The band of the bend of SiH bonded to three Si (2 modes per cell) at the reacting site after the step Ge2H6(g) → Ge2H5* + H* (at neighbouring atoms of two dimers in one row (bare Si and bare Si)) on clean Si(001)-2×1 (2.4 nm² cell) was studied in DFT-PBEsol (remark: not checked against measurements; the product may have lower forms; rough, from few k-points), where its sum of the two in-plane components of the infrared intensity per cell equals 480 km/mol.
The band of the Hf-Cl stretch of Cl bonded to Hf (one mode per cell) at the reacting site after the step Hf-O-H* + HfCl4 → Hf-O-HfCl3* + HCl (earlier: HfCl4 binds at O-H and loses Cl as HCl, then H2O replaces the grafted group's Cl with OH, releasing HCl (three times)) on OH-terminated α-cristobalite SiO₂(101) with 4.9 single Si-OH groups per nm² (lateral cell size 1.6 nm²) was studied in rev-vdW-DF2 (remark: not checked against measurements; the product may have lower forms; less sure, as it couples to atoms that were held), where its absolute IR intensity A per cell (E-field perpendicular to the surface) equals 0.5 km/mol.
The band of the bend of NH bonded to two Si (the 2nd highest in wavenumber of 4 such; one mode per cell) at the reacting site after the step N-H* + Si(nPr)Cl3 → N-Si(nPr)Cl2* + HCl on β-Si3N4(0001) with 6.0 NH2 and 6.0 NH per nm² (1.5 nm² cell) was studied in r2SCAN+rVV10 (remark: not checked against measurements; the product may have lower forms), where its absolute IR intensity A per cell (E-field perpendicular to the surface) equals 0.7 km/mol.